First-principles data

With r2SCAN meta-GGA, we obtain for Ni10Pt6SiTe31 (space group P3m1) a shear modulus G of 22 GPa and a Young's modulus of elasticity of 57 GPa.

Calculations on LiBC (space group P-6m2) with r2SCAN meta-GGA yield a bulk modulus K of 158 GPa.

Calculations on Ca2VWO6 (space group P21/c) with r2SCAN+U yield a bulk modulus K of 158 GPa.

Calculations on LiVMo2S6 (space group P63/mcm) with r2SCAN meta-GGA yield a total magnetic moment per atom of 0.00 μB/atom.

With r2SCAN+rVV10, we obtain for the point defect Ag_i in PbCdZn4BeIn8Se20 (space group P1) a binding energy Eb of one inserted Ag atom of -0.01 eV, an effective volume of one added silver atom of 33.8 Å3 and an Ag-induced change in net cell magnetic moment (one atom added) of 0.99 μ_B.

Calculations on the Rh2Pd2ZnIn3(2 1 1) surface (space group Pn-3m) with r2SCAN+rVV10 yield a WF of 4.60 eV.

Calculations on GaTaO4 (space group P21212) with r2SCAN meta-GGA yield a formation energy of -2.64 eV atom⁻¹.

With r2SCAN+U, we obtain for Cu2SiO4 (space group I41/amd) a formation energy of -1.75 eV atom⁻¹.

Calculations on Pt8GaAlGe6 (space group Pm) with r2SCAN meta-GGA yield a formation energy of -0.59 eV atom⁻¹.

With r2SCAN+rVV10, we obtain for Al2WN4 (space group R-3) a volume per atom of 12.9 Å^3/atom.

Calculations on the cubic K2Sn2O3(3 0 1) surface with r2SCAN meta-GGA (remark: may be polar) yield a surface formation energy of 0.58 J/m².

Calculations on CoTe3 (space group R-3) with r2SCAN meta-GGA yield a total magnetic moment per atom of 0.41 μB/atom.

With r2SCAN+rVV10, we obtain for Ge2Se3 (space group Cmc21) a mass per unit volume of 4.97 g/cm³, an E_compound − E_competing phases of 88 meV per atom and a cohesive energy of 3.43 eV atom⁻¹.

With the study of a defect (r2SCAN, against HSE06's band edges), we obtain for interstitial H in MgZn2N2 (space group P-3m1) a formation energy of the defect with the Fermi level at mid-gap, under growth conditions that favour it of 0.62 eV.

With r2SCAN+rVV10, we obtain for Cs2PbC14Bi6 (space group P-3) a volume per atom of 21.5 Å^3/atom.

Calculations on Cu4As7TeO24 (space group C2) with r2SCAN meta-GGA (remark: the magnetic order is undecided) yield a total magnetic moment per atom of 0.08 μB/atom.

Calculations on LiBeB5As (space group P21/c) with HSE06 hybrid DFT yield a theoretical energy band gap of 2.52 eV.

Calculations on the rock-salt YP(1 0 0) surface (space group Fm-3m) with r2SCAN meta-GGA yield a WF of 4.05 eV.

With r2SCAN+rVV10, we obtain for the Na4RhH5(1 2 1) surface (space group I4/m) (remark: perhaps lowered by a distortion) a surface formation energy of 0.25 J/m².

With r2SCAN meta-GGA, we obtain for Pb2As2O7 (space group C2) a total magnetic moment per atom of 0.00 μB/atom.

Calculations on Ti16B16H (space group Pmm2) (no spin) with r2SCAN meta-GGA yield a mass per unit volume of 4.59 g/cm³, a cohesive energy of 6.22 eV atom⁻¹ and a DOS at EF of 0.447 per eV per atom.

With r2SCAN meta-GGA, we obtain for In2(CN2)3 (space group P-31m) a total magnetic moment per atom of 0.00 μB/atom.

Calculations on LiAlTa2WO10 (space group P-421m) with r2SCAN meta-GGA yield a bulk modulus K of 149 GPa.

With G₀W₀@HSE06 (with r2SCAN's spin-orbit coupling added), we obtain for MgSc2HfTe6 (space group P-31m) (start: HSE06) a spin-orbit-corrected minimum direct gap from HSE06-based G₀W₀ of 1.93 eV and a minimum direct gap minus fundamental gap (G0W0 on HSE06, with spin-orbit coupling) of 0.76 eV.

With r2SCAN meta-GGA, we obtain for the (110) surface of SnGe4Si3 (space group P-43m) (remark: may be polar) a surface formation energy of 1.18 J/m².

With r2SCAN+rVV10, we obtain for MgPd3TlSb (space group P3m1) a volume per atom of 17.6 Å^3/atom.

With r2SCAN+rVV10, we obtain for CaTa2F12 (space group P21) a mass per unit volume of 4.91 g/cm³, an E_compound − E_competing phases of 7 meV per atom and a cohesive energy of 5.65 eV atom⁻¹.

Calculations on hexagonal perovskite BaNiO3 with r2SCAN meta-GGA yield a formation energy of -1.96 eV atom⁻¹.

With r2SCAN+rVV10, we obtain for ordered Hg0.25Zn0.75Te (space group I-42m) a mass per unit volume of 6.36 g/cm³, an E_compound − E_competing phases of 5 meV per atom and a cohesive energy of 2.41 eV atom⁻¹.

Calculations on Cs8Sn7PoI8O48 (space group C2) with r2SCANh yield a volume per atom of 18.6 Å^3/atom.

With r2SCAN+rVV10, we obtain for HgSnBi2 (space group Pmmn) a total magnetic moment per atom of 0.00 μB/atom.

With r2SCAN meta-GGA, we obtain for Ta10C9 (space group R-3m) a shear modulus G of 212 GPa and a Young's modulus of elasticity of 523 GPa. In experiments on TaC0.90 (alloy, B1, Fm-3m), the Young's modulus is 477 GPa (polycrystal, 298 K, acoustic measurements).